Simulation summary

RPA@r²SCAN predicts that ferroelectric LN (remark: doubtful: it includes the strain energy of another functional's geometry) has a formation energy of -2.71 eV per atom. Experiment gives it a formation enthalpy of -1338 kJ/mol.
DFT-r2SCAN gives cubic TaGe in F-43m, No. 216 a formation energy of 0.97 eV per atom.
RPA@PBEsol gives tetragonal Al5Mn2Cr in I4/mmm, No. 139 (remark: doubtful: it includes the strain energy of another functional's geometry) a formation energy of -0.18 eV per atom.
DFT (LDA) gives cubic CuNi in Pm-3m, No. 221 a formation energy of 0.08 eV per atom.
DFT-HSE06 gives cubic BiPtS in P2_13, No. 198 a formation energy of -0.37 eV per atom.
r²SCAN+D3(BJ)-ATM predicts that triclinic C11H15AuCl2N2O2 in P1, No. 1 has a formation energy of -0.26 eV per atom.
DFT-r2SCAN predicts that hexagonal AuCaAs in P6_3mc, No. 186 (remark: doubtful: it includes the strain energy of another functional's geometry) has a formation energy of -0.98 eV per atom.
RPA@r²SCAN gives trigonal WAlLaO6 in P312, No. 149 a formation energy of -3.01 eV per atom.
DFT-r2SCAN gives Nb4TaC4 in I4/m a formation energy of -0.72 eV per atom.
DFT-HSE06 gives orthorhombic Al5ReMn2 in Amm2, No. 38 (remark: doubtful: it includes the strain energy of another functional's geometry) a formation energy of -0.12 eV per atom.
DFT-HSE06 predicts that tetragonal Ga3Co2Mn in P4/mmm, No. 123 (remark: doubtful) has a formation energy of -0.14 eV per atom.
DFT-PBEsol gives Ti5VAlC3 in R3m a formation energy of -0.63 eV per atom.
BEEF-vdW gives Fe5Hg in Cmmm (remark: doubtful: it includes the strain energy of another functional's geometry) a formation energy of 0.32 eV per atom.
DFT-r2SCAN predicts that orthorhombic Ga2AlZnBa in Imm2, No. 44 has a formation energy of -0.41 eV per atom.
RPA@r²SCAN gives cubic TlRhRuTi in F-43m, No. 216 a formation energy of -0.33 eV per atom.
MACE-MPA-0 (machine-learned potential) gives tetragonal TiMgCdSe4 in I-4, No. 82 a formation energy of -0.90 eV per atom.
PBE+U predicts that monoclinic ZrFe3Cs2F12 in C2/m, No. 12 has a formation energy of -3.15 eV per atom.
HSE06+D3(BJ) predicts that trigonal Hf3S5Te in P31m, No. 157 (remark: doubtful: it includes the strain energy of another functional's geometry) has a formation energy of -1.69 eV per atom.
DFT-PBEsol gives MgHg4S3Se2 in R3m a formation energy of -0.43 eV per atom.
rVV10 gives cubic InRu2Pa in Fm-3m, No. 225 (remark: doubtful: it includes the strain energy of another functional's geometry) a formation energy of -0.32 eV per atom.
DFT (LDA) gives tetragonal Ta4P5 in I4/m, No. 87 (remark: doubtful: it includes the strain energy of another functional's geometry) a formation energy of -0.58 eV per atom.
DFT-r2SCAN predicts that tetragonal CrLaCl2F4 in I4/mmm, No. 139 (ferromagnetic configuration) has a formation energy of -3.15 eV per atom.
vdW-DF3-opt2 gives cubic InCuPdHf in F-43m, No. 216 a formation energy of -0.46 eV per atom.
mBEEF gives tetragonal C3A (Ca3Al2O6) in I4/mmm, No. 139 (remark: doubtful: it includes the strain energy of another functional's geometry) a formation energy of -3.26 eV per atom. As measured, Ca3Al2O6 (Pa-3) has a formation enthalpy of -3561 kJ/mol (298 K).
r²SCAN+SOC predicts that orthorhombic Sn2PdBa in Cmcm, No. 63 has a formation energy of -0.75 eV per atom.
DFT-PBEsol gives rhombohedral CuFeSbAsO6 in R3, No. 146 a formation energy of -1.08 eV per atom.
PET-OMat-S (machine-learned potential) predicts that orthorhombic BiSnAg2Au2 in Cmcm, No. 63 has a formation energy of -0.07 eV per atom.
optB86b-vdW gives VMn2Al5 in I4/mmm (remark: doubtful: it includes the strain energy of another functional's geometry) a formation energy of -0.25 eV per atom.
PET-MAD-S 1.6 (machine-learned potential) gives TaNbC2 in Pm a formation energy of -0.72 eV per atom.
DFT-PBEsol predicts that CrRu5 in Cmmm has a formation energy of 0.11 eV per atom.
revTPSS gives NbMoSeTe3 in P-6m2 (remark: doubtful: it includes the strain energy of another functional's geometry) a formation energy of -0.49 eV per atom.
optPBE-vdW gives tetragonal manganese monoboride (MnB) in I4_1/amd, No. 141 a formation energy of -0.45 eV per atom. When MnB (orthorhombic, Pnma) is measured, the formation enthalpy is -75.3 kJ/mol (298.15 K).